chalcopyrite ZnSnAs2 (I-42d); DFT (r2SCAN); wavenumber of the lowest-lying optical phonon at the Brillouin zone centre (negative if imaginary): 65.92 cm^-1; lattice thermal conductivity (κ_xx + κ_yy + κ_zz)/3 at 300 K: 17.32 W/mK; lattice thermal conductivity perpendicular to the c axis at 300 K: 16.85 W/mK; phonon thermal conductivity along the c-axis at 300 K: 18.27 W/mK; directionally averaged lattice thermal conductivity at 300 K without isotope scattering: 17.79 W/mK [observed: thermal conductivity 7.4 W/(m K) (298 K), thermal conductivity 15 W/(m K) (chalcopyrite, 300 K)]
ScTaC2 (R-3m), same cell size and shape as YTaC2; DFT-PBEsol; N(E) within ~0.2 eV of E_F: 0.158 states/eV per atom; average band velocity magnitude at E_F: 6.094 10⁵ m/s; Drude plasma energy ħω_p averaged over directions: 3.534 eV; unscreened plasma energy in the basal plane: 3.656 eV; intraband plasma energy for polarisation parallel to the c axis: 3.275 eV; direction-averaged ρλ: 25.59 10⁻¹⁶ Ω m²
HgZn3S3Te (P3m1); hybrid DFT (HSE06); mean atomic volume: 23.6 Å^3/atom
rock-salt barium selenide (Fm-3m); LAK; enthalpy of formation: -2.33 eV/atom [observed: formation enthalpy -89 kcal/mol (298.15 K)]